Simulation summary

Task: estimate the rev-vdW-DF2//r2SCAN+rVV10 result for the reaction HfCl4 → HfCl3* + Cl* at a full inhibitor layer of aniline (bound by aniline → aniline*; 3.3 per nm²) on a-HfO₂ with 6.7 F/nm² (1.19 nm² cell) (remark: not checked against measurements; a surface atom is drawn up, over an unknown barrier; one patch of a glass that a learned potential made; the slab has a lower form).
Answer: adsorbed-product state energy with respect to the isolated reactants -0.40 eV